Calculated properties

When FePS3 (C2/m) is measured, the density is 3.1 g/cm³ (X-ray density, X-ray diffraction). With r2SCAN+rVV10, we obtain for FePS3 in C2/m a density of 3.14 g cm⁻³, a decomposition energy ΔE_d (compound minus competing phases) of 13 meV/atom and a cohesive energy E_c of 3.94 eV per atom.